Computed values

Sc3PdAl3Si2(10-10) surface [P-62m], d_slab = 22.8 Å by HSE06 → calculated band gap 0.00 eV
KTlCl4(0 0 1) surface [I41/a], d_slab = 7.5 Å by HSE12s → calculated band gap 4.33 eV
VPd11(0 1 0) surface [Cmmm], d_slab = 5.8 Å by PBEsol → calculated band gap 0.00 eV
ordered Mg0.5Zn0.5O(1 0 0) surface [Pna21], d_slab = 14.1 Å by PBEsol+D3 → calculated band gap 1.99 eV; vs lab value: Mg0.5Zn0.5O (alloy): band gap = 4.5 eV (film)
HfZrCTe(11-20) surface [P-3m1], d_slab = 7.0 Å by PBEsol → calculated band gap 0.00 eV
SrMg2Au(1 1 0) surface [Cmcm], d_slab = 12.3 Å by HSE06 → calculated band gap 0.00 eV
Mg6SSe5(0 1 0) surface [C2/m], d_slab = 17.2 Å by HSE06 → calculated band gap 2.05 eV
GeC2N4 [Pn-3m] by evGW@r2SCAN → calculated band gap 7.68 eV